{"compound": "MoO₆Re", "space_group": "P4/mmm", "method": "DFT-PBEsol", "N(E) within ~0.2 eV of E_F [states/eV per atom]": 0.159}
{"compound": "NRuW", "space_group": "P4/nmm", "system": "ε_[100] = +2.4%, uniaxial", "method": "DFT (r2SCAN)", "N(E) within ~0.2 eV of E_F [states/eV per atom]": 0.677, "tension-positive uniaxial stress [GPa]": 11.04}
{"compound": "C15 CaPd₂", "method": "DFT (LDA)", "N(E) within ~0.2 eV of E_F [states/eV per atom]": 0.577}
{"compound": "GeN₂Tl", "space_group": "P6₃/mmc", "method": "DFT-PBE", "N(E) within ~0.2 eV of E_F [states/eV per atom]": 0.334}
{"compound": "CuO₄Zn₃", "space_group": "Cm", "method": "DFT (LDA)", "N(E) within ~0.2 eV of E_F [states/eV per atom]": 0.310, "near-E_F spin polarization [%]": -93.37, "largest on-site spin moment [Bohr magnetons]": 0.552}
{"compound": "Re₇Ta₃", "space_group": "P3m1", "system": "at 2 GPa", "method": "DFT (LDA)", "N(E) within ~0.2 eV of E_F [states/eV per atom]": 0.926}
{"compound": "Co₃Mn", "space_group": "Pm3̄m", "method": "RPBE", "remark": "doubtful", "N(E) within ~0.2 eV of E_F [states/eV per atom]": 1.811, "⟨v_F⟩ [10⁵ m/s]": 2.303}
{"compound": "FeMnNi₃Pd₃", "space_group": "P4̄m2", "system": "ε_[110] = +1%, uniaxial", "method": "SCAN", "N(E) within ~0.2 eV of E_F [states/eV per atom]": 0.500, "near-E_F spin polarization [%]": -44.64, "largest on-site spin moment [Bohr magnetons]": 3.907}
{"compound": "Fe₇Ni", "space_group": "Cmmm", "system": "using the NiCu₇ cell parameters", "method": "WC", "N(E) within ~0.2 eV of E_F [states/eV per atom]": 1.296, "near-E_F spin polarization [%]": -40.85, "largest on-site spin moment [Bohr magnetons]": 2.530}
{"compound": "CoMoO₆Sr₂", "space_group": "Fm3̄m", "system": "at 2 GPa", "method": "DFT-PBEsol", "remark": "doubtful", "N(E) within ~0.2 eV of E_F [states/eV per atom]": 0.386, "near-E_F spin polarization [%]": -90.26, "largest on-site spin moment [Bohr magnetons]": 2.570}
{"compound": "BRe₃", "space_group": "Cmcm", "system": "ε_[100] = +1%, uniaxial", "method": "DFT (r2SCAN)", "N(E) within ~0.2 eV of E_F [states/eV per atom]": 0.541, "strain energy E_s [meV/atom]": 1.803, "tension-positive uniaxial stress [GPa]": 4.265}
{"compound": "1T-GeSe₂", "system": "using the SnSe₂ cell parameters", "method": "r²SCAN+rVV10", "remark": "doubtful", "N(E) within ~0.2 eV of E_F [states/eV per atom]": 0.247}